Calculated properties

[HSE06 on r2SCAN geometries] non-crystalline In–Ga–Zn oxide with [In]:[Ga]:[Zn] = 1:3:2, O atom (bonded to 1 Ga and 2 Zn; 3.04 Å from the defect) at an O vacancy with one H 3.8 Å away (charge -1; as H on metal; the missing O was bonded to 3 Ga; the metals nearest to the vacant site are Ga at 1.4 Å, In at 2.1 Å, Zn at 2.4 Å, Ga at 3.3 Å and Ga at 3.4 Å) (remark: such values missed their lab check; a learned potential made the glass; metals trap two of the electrons, and in HSE06 such forms are almost never as stable as charge +1): nuclear quadrupole coupling constant C_Q of ¹⁷O = 5.40 MHz
[HSE06] H_i near the SiO2/Si-strained Si0.5Ge0.5(001) interface, distance to interface 2 = 1.1 Å, in a-SiO2, CN(Si) = 2 at q = +1, CN(Si) = 1 at q = -1 (remark: one site in one model; its depth differs with its charge): net spin magnetic moment in charge state +1 = 0.00 Bohr magnetons, shortest interatomic distance from the H atom to a bonded neighbour, Si, charge state +1 = 1.609 Å, IAO partial charge on H (charge state +1) = -0.17 e
[optB86b-vdW on r2SCAN geometries] Ni2Si (Pnma), dissolved Ge, rich limits set by the pure elements or spontaneous vacancies, ignoring other compounds (remark: not checked against measurements): Q_int (equilibrium, Ni-rich, from the most stable site) = 5.89 eV, Q_int (equilibrium, Si-rich, from the most stable site) = 4.28 eV
[r2SCAN+rVV10] Pb adatom on a free-standing 1T-SnS2 monolayer with a nearest-neighbour S divacancy across the layer, one vacancy in the top and one in the bottom face, adsorbed state, 46-atom supercell of the sheet: E_HOMO − E_vac (atom side) = -5.65 eV, E_LUMO − E_vac (atom side) = -4.65 eV
[r2SCAN+rVV10] m-ZrO2 (-111) slab in vacuum (P21/c, 6 cation layers), 2x1 cell, bare film, Y-doped at 2 Zr sites with 1 O vacancy, cell area 89 Å², dopants in the 2nd cation layer (remark: this method missed its lab check; includes a move of the O vacancy to the surface): yttrium segregation energy with respect to the slab center (negative values favor segregation) = -0.344 eV per Y
[r2SCAN] amorphous In-Ga oxide (In:Ga = 3:1), O atom (bonded to 3 In and 1 Ga; 3.43 Å from the defect) at an O vacancy holding one H (charge -1; as H on metal; the missing O was bonded to 3 In and 1 Ga; nearest metals In at 1.9 Å, In at 2.0 Å, Ga at 2.1 Å, In at 2.7 Å and Ga at 3.7 Å) (remark: such values missed their lab check; a learned potential made the glass; it may ionize in a larger cell; metals trap two of the electrons, and in HSE06 such forms are almost never as stable as charge +1): nuclear quadrupole coupling constant C_Q of ¹⁷O = 1.65 MHz, η_Q = 0.78
[r2SCAN with semicore states] a-InGaO (In:Ga = 1:1), O atom (bonded to 3 In and 1 Ga at 1.90 to 2.32 Å), undefected host, quenched structure no. 8 (remark: such values missed their lab check; a learned potential made the glass): nuclear quadrupole coupling constant C_Q of ¹⁷O = -2.85 MHz
[harmonic transition-state theory on optB88-vdW//rev-vdW-DF2] reaction CNH* → NH* + C* on Al/Cu-terminated η2-CuAl(001) (axes b < c < a) (remark: the same calculation in rev-vdW-DF2 missed its lab check on barriers; the surface itself rearranges): log10 k_f(200 °C) in s⁻¹ = 2.1, log10 k_f(300 °C) in s⁻¹ = 4.0, log10 k_f(400 °C) in s⁻¹ = 5.4, log10 of the reverse rate coefficient in s⁻¹ per surface site at 300 °C, for unit coverages of the reacting species = -0.1
[PBEsol on r2SCAN+rVV10 geometries] short-circuited Pt(111)/Hf0.5Zr0.5O2(111)/Pt(111) capacitor with the film in the ferroelectric Pca2_1 phase, 6 cation planes thick, ordered alloy, fcc Pt strained to fit the film, abrupt single-domain model, polarization counted from cubic fluorite, with Al in place of all the outermost cations and 1/2 O removed for each outermost cation at its top interface, polarized away from the top interface (remark: the same calculation in HSE06 missed its lab check; an electrode reconstructed): electron SBH at the interface on the tail side of the polarization vector = 2.10 eV, electron barrier height for polarization directed toward the interface = 2.03 eV, E_F − E_V at the interface that the polarisation points away from = 1.87 eV, φ_Bp at the interface where P points from the film into the electrode = 1.94 eV
[HSE06] BN (F-43m), Ni on B's site, net spin 2 μB at charge +1 and 3 μB at charge 0 (remark: such energies were too low in their lab check): vertical luminescence energy for conduction-band electron capture, initial defect charge +1 = 5.25 eV, vertical optical transition energy for hole ionization at q = +1 = 0.54 eV
[G0W0@ωB97X-D3(BJ)//ωB97X-D3(BJ)] gaseous LaCl2(SH), name: dichloro(sulfanyl)lanthanum (remark: not checked against measurements): negative of the energy of occupied level 7 relative to vacuum, counted from the highest, degenerate levels grouped = 13.8 eV, negative of the energy of occupied level 8 relative to vacuum, counted from the highest, degenerate levels grouped = 21.4 eV, negative of the energy of occupied level 9 relative to vacuum, counted from the highest, degenerate levels grouped = 23.2 eV, negative of the energy of occupied level 10 relative to vacuum, counted from the highest, degenerate levels grouped = 23.7 eV, negative of the energy of occupied level 11 relative to vacuum, counted from the highest, degenerate levels grouped = 27.3 eV, negative of the energy of occupied level 12 relative to vacuum, counted from the highest, degenerate levels grouped = 27.4 eV
[r2SCAN + T-matrix and Boltzmann transport] indium gallium zinc oxide (ZnInGaO4) (#160), vanadium replacing In, ordered approximant, q = +1 defect with 1 unpaired e⁻, 1E20 defects/cc, free-carrier scattering not included (remark: this method missed its lab check on dopants that give free carriers; leaves out scattering by the defect's spin or reorientation; the change in the bonds probably reaches beyond the atoms calculated; the real, disordered material conducts heat much less well): average inverse relaxation time for phonon-defect scattering at 0.5 THz (mass term only) = 0.0049 ns⁻¹, average inverse relaxation time for phonon-defect scattering at 1 THz (mass term only) = 0.074 ns⁻¹, average inverse relaxation time for phonon-defect scattering at 1.5 THz (mass term only) = 0.38 ns⁻¹, average inverse relaxation time for phonon-defect scattering at 2 THz (mass term only) = 0.84 ns⁻¹, average inverse relaxation time for phonon-defect scattering at 3 THz (mass term only) = 12 ns⁻¹, average inverse relaxation time for phonon-defect scattering at 4 THz (mass term only) = 15 ns⁻¹